A neutral P monovacancy (V_P) in zincblende indium(III) phosphide (32-atom cell, P-rich) was studied in PBEsol+D3(BJ) (remark: doubtful: it includes the strain energy of another functional's geometry), where its formation enthalpy equals 2.57 eV.
A (001)-cut slab of yttrium mononitride (YN) (about 7 Å thick, with In for the outermost Y) was studied in HSE03 (remark: doubtful: this k-mesh is coarse for a metal), where its WF equals 5.12 eV.
A neutral Ga-on-As antisite defect (Ga_As) in CuPt-ordered GaP0.5As0.5 (No. 160) (28-atom cell) was studied in r²SCAN, where its average outward breathing displacement of the defect's nearest neighbours equals -0.011 Å and its maximum host-atom displacement equals 0.074 Å.
ordered YIn0.5Al0.5O3 (No. 146) was studied in r²SCAN, where its volume equals 12.0 Å3/atom.
Within GGA-PBEsol, InGaS2 (Pmn21) is found to have a unit cell dimension a of 3.773 Å, a length of lattice vector b of 4.464 Å and a unit-cell edge length c of 10.14 Å.
Within GGA-PBEsol, the (010) surface of V2Nb3N5 (No. 38) (21.4 Å film) is found to have a mean nearest-neighbour (NN) spacing of 2.111 Å, a vertical distance between the film's topmost and bottommost nuclei of 19.86 Å and a min. internuclear distance of 2.034 Å.
Within GGA-PBEsol, a (100)-cut slab of zirconium oxide (ZrO2) (about 8 Å thick, with S for the outermost O) is found to have a mean nearest-neighbour (NN) spacing of 2.123 Å, a thickness between the outermost atoms of 8.389 Å and a nearest-neighbor distance between a substituted site and the rest of the film of 2.419 Å.
Within GLLB-SC, dipotassium trisulfide (K2S3) (No. 36) is found to have a computed Eg (direct) of 2.804 eV.
A sheet of rhombohedral Bi2Se3 (R-3m) (2 layers) was studied in PBE+D3, where its valence band maximum below the vacuum level equals 5.58 eV.
Experiment gives SiO2 (phase not stated) a band gap of 9.0 eV (indirect). silicon dioxide (SiO2) (No. 46) was studied in HSE06@PBE, where its computed largest gap near EF equals 7.399 eV and its computed HOMO-LUMO gap equals 7.399 eV.
Al replacing Si (Al_Si) in GeSiN2O (No. 4) (1 in 6) was studied in GGA-PBEsol, where its substitution energy equals 1.99 eV.
Within r²SCAN, the (110) surface of cubic lanthanum(III) hydride (11.7 Å film) is found to have an electron affinity (EA) of 1.64 eV.
Within GGA-PBE, Sb substituting for Sn in CdSnTe3 (R3m) (1 in 7) is found to have a substitution energy of 0.21 eV.
Al substituting for Mg in MgPb2S2Se (C2/m) (1 in 5) was studied in GGA-PBE, where its unit cell dimension a equals 7.059 Å, its length of lattice vector b equals 12.78 Å, its unit-cell edge length c equals 3.978 Å, its avg. dopant–NN distance (6 neighbors) equals 2.587 Å and its relative change in mean atomic volume equals -0.857 %.
Within PBEsol+D3(BJ), Al6As4SbP (C222) is found to have a direction-averaged hole mass mh (harmonic mean) of 0.248 m0.
Sn replacing Nb (Sn_Nb) in ordered Ta0.5Nb0.5C (No. 51) (1 in 8) was studied in PET-MAD-S 1.6 (machine-learned potential), where its substitution energy equals 4.87 eV.